Computed values

r²SCAN run on Al4As3Sb (R3m), neutral Al interstitial, 32-atom cell finished: calculated largest energy gap near the Fermi level = 0.428 eV, calculated occupied-unoccupied gap = 0.000 eV
GGA-PBE run on Ge1 O4 Sn1 (001) surface (I4_1/a), film thickness 5.4 Å (remark: doubtful: it includes the strain energy of another functional's geometry) finished: surface formation energy = 0.48 J m⁻²
GGA-PBE run on Ge2 Hf1 O8 Zr1 (I-4), Sb_Ge (site 1 of 2), substitution level 1/4 (remark: doubtful) finished: ΔE_sub = 2.46 eV
r²SCAN run on Li1 Pd2 Sb1 (Fm-3m), Li_Sb^{0}, 32-site supercell finished: electronic density of states near the Fermi level (within about 0.4 eV) = 0.390 states/eV per atom
MACE-MPA-0+D3(BJ) (machine-learned potential) run on Al5 As3 P2 (R3m) finished: single-crystal elastic constant C44 = 33.16 GPa, Poisson's ratio from the Hill-averaged bulk and shear moduli = 0.323, empirically estimated Vickers hardness = 5.641 GPa, v_L (polycrystal) = 6.651 km s⁻¹, shear sound speed (polycrystalline) = 3.400 km s⁻¹, Θ_D (elastic) = 406.8 K
PET-OMAD-S+D3(BJ) (machine-learned potential) run on Hf3 S4 Se2 (C2/m) finished: formation energy from the elements = -1.58 eV atom⁻¹
r²SCAN run on Mo1 N2 Ti3 (010) surface (Imm2), film thickness 8.3 Å finished: calculated energy gap = 0.00 eV
GGA-PBEsol run on calcite-type iron(III) borate, V_B^{0}, 40-site supercell finished: average nearest-neighbor outward relaxation at the defect site = 0.250 Å, maximum atomic displacement in the host lattice = 0.290 Å
MACE-MPA-0 (machine-learned potential) run on L21 Ru2FeSn, V_Ru^{0}, supercell size: 32 atoms, reference: pure elements finished: ΔE_f = 0.58 eV
r²SCAN run on platinum (Pt) (Fm-3m), N_i^{0}, supercell size: 27 atoms, reference: pure elements finished: ΔE_f = 2.31 eV
DFT-LDA run on TiVSi4 (P2/c) finished: formation energy from the elements = -0.60 eV atom⁻¹
HSE06@PBE run on anatase-type tin(IV) oxide (110) surface, film thickness 5.7 Å finished: ionization energy = 8.58 eV [measured: SnO2 (P42/mnm): ionisation energy 8.6 eV]
r²SCAN run on L12 scandium trialuminide, Ti_Sc, 6.25% Ti doping finished: lattice parameter a = 4.078 Å, average bond length at the dopant site (12 nearest neighbors) = 2.847 Å, atomic volume change ΔΩ/Ω_0 = -0.615 %
GGA-PBE run on In2 N5 Sc2 Y1 (010) surface (Immm), film thickness 9.3 Å (remark: doubtful: it includes the strain energy of another functional's geometry) finished: surface formation energy = 0.80 J m⁻²
GGA-PBE run on beta-dimagnesium diphosphate (110) surface, film thickness 15.0 Å (remark: doubtful: it includes the strain energy of another functional's geometry) finished: surface formation energy = 0.40 J m⁻²
vdW-DF-C09 run on ZrTiSi4 (P2/c) (remark: doubtful: it includes the strain energy of another functional's geometry) finished: formation energy from the elements = -0.62 eV atom⁻¹
HSE06@PBE run on Hf1 O4 Sr2 (P4_2/ncm) finished: calculated largest energy gap near the Fermi level = 5.642 eV, calculated occupied-unoccupied gap = 5.642 eV
r²SCAN run on Cl1 I1 Ni1 O8 (R3), two-dimensional structure, number of layers: 2 (remark: doubtful) finished: electron affinity χ = 6.82 eV
r2SCAN+D3(BJ)+SOC run on NbWS3Se (P3m1), Br substituting for S (site 2 of 3), 1 in 12 (remark: doubtful: it includes the strain energy of another functional's geometry) finished: ΔE_sub = 0.85 eV
rev-vdW-DF2 run on Ag1 Cd1 Li2 (100) surface (F-43m), film thickness 9.2 Å (remark: doubtful: it includes the strain energy of another functional's geometry) finished: surface formation energy = 0.86 J m⁻²
SevenNet-0 (machine-learned potential) run on NiAs-type platinum monobismuthide (10-10) surface (P6_3/mmc), film thickness 15.1 Å finished: surface formation energy = 0.46 J m⁻²
revPBE run on Pt2Mo-type VNi2 (001) surface (Immm), film thickness 15.0 Å finished: electronic density of states near the Fermi level (within about 0.2 eV) = 1.099 states/eV per atom
PET-OMat-S (machine-learned potential) run on La1 N2 O1 Ta1 (Fmmm), Si_N (6-fold site), substitution level 1/12 finished: ΔE_sub = 5.60 eV
HSE06@PBE run on wurtzite MgSe (P63mc), (11-20) surface, 10.5 Å film finished: ionization energy = 6.83 eV
GGA-PBEsol run on Au2 Mg1 Pt8 Zn1 (Cm) finished: formation energy from the elements = -0.23 eV atom⁻¹
r2SCAN+D3(BJ)-ATM run on CdO (P42/mnm), neutral O vacancy, 32-atom cell, O-rich finished: ΔE_f = 2.67 eV
GGA-PBEsol run on Ca3 Cd1 Mg1 O5 (Imm2) (remark: doubtful) finished: hole conductivity effective mass (directional harmonic mean) = 1.742 m₀
GGA-PBE run on Al1 Ga5 Se6, two-dimensional structure (remark: doubtful) finished: electron affinity χ = 3.83 eV
SevenNet-0 (machine-learned potential) run on WAlN2 (P3m1), (11-20) surface, 7.5 Å film finished: surface formation energy = 1.02 J m⁻²
RPBE run on Au3 Pt1 (010) surface (C2/m), film thickness 4.3 Å finished: electronic density of states near the Fermi level (within about 0.2 eV) = 0.494 states/eV per atom
MACE-MPA-0 (machine-learned potential) run on iron(III) titanate (Fe2TiO5) (Cmcm), (001) surface plane, film thickness 15.2 Å (remark: not the ground state) finished: surface formation energy = 0.95 J m⁻²
HSE run on B1 lead monosulfide (110) surface, film thickness 4.2 Å finished: calculated energy gap = 2.48 eV [measured: bulk PbS (Fm-3m): band gap 0.41 eV (bulk)]